DFT results

HSE06@PBE gives a (001) slab of monoclinic ordered Rb0.5Li0.5F in C2/c (7.7 Å thick) an EA of 0.8 eV. DFT (r2SCAN) predicts that a (11-20) slab of trigonal As3GaIn2 in P3m1 (8.4 Å thick) has an EA of 3.9 eV. DFT-PBE gives a (100) slab of monoclinic ordered In0.6Ga0.4Sb in C2 (15.1 Å thick) an EA of 4.2 eV. DFT (LDA) gives the (100) surface of MgCdF4 in Cmmm (13.9 Å film) an EA of 5.5 eV. DFT-PBEsol predicts that the (11-20) surface of Ga2AlP3 in P3m1 (3.9 Å film) has an EA of 3.8 eV. HSE06@PBE gives a sheet of H5As3O10 in P-1 (2 layers) an EA of 3.7 eV. SCAN gives a (010) slab of monoclinic ordered Sc0.75Al0.25N in P21/m (7.7 Å thick) an EA of 2.7 eV. As measured, LiF (Fm-3m) has an electron affinity of 1 eV (nanostructure, 15 nm nanocrystalline film on Si(001), not epitaxial, (e). PBE+D3(BJ) gives a (110) slab of lithium fluoride (7.2 Å thick) an EA of 1.1 eV.